{"formula": "orthorhombic Ge2SSe", "sg": "Pmn21, #31", "xc": "r2SCAN+rVV10", "mean atomic volume [A^3/atom]": 22.4}